First-principles data

We ran r2SCAN+rVV10 on a 4-atom W cluster on bare rutile TiO2(110) (lowest flat-lying form) (remark: depends on the slab's thickness) and found that its shortest W-W distance within the cluster is 2.42 Å, its shortest distance to a surface O atom is 1.99 Å, its net Bader charge on the cluster is 2.66 e, its net Hirshfeld spin moment on the cluster is 2.0 μB and its adhesion energy against the free cluster frozen in this shape (positive if bound) is 10.00 eV.
We ran r2SCAN+rVV10 on tungsten 3-atom cluster on the bare buckled-dimer Si0.5Ge0.5(100) p(2×2) surface (lowest-energy structure found, surface reactions included) (remark: may include a change of the surface itself; an atom lies within the surface; it reacts with the surface, and a lower structure may well be missing) and found that its shortest W-W distance within the cluster is 2.43 Å, its shortest distance to a surface Ge atom is 2.47 Å, its net Bader charge on the cluster is 0.94 e, its net Hirshfeld spin moment on the cluster is 0.0 μB and its adhesion energy against the free cluster frozen in this shape (positive if bound) is 14.45 eV.
When a 3-atom W cluster on bare hexagonal La2O3(0001) (most stable three-dimensional or standing geometry) is calculated with r2SCAN+rVV10, the shortest W-W distance within the cluster is 2.33 Å, the shortest distance to a surface O atom is 2.05 Å, the net Bader charge on the cluster is 0.38 e, the net Hirshfeld spin moment on the cluster is 1.7 μB and the adhesion energy against the free cluster frozen in this shape (positive if bound) is 3.78 eV.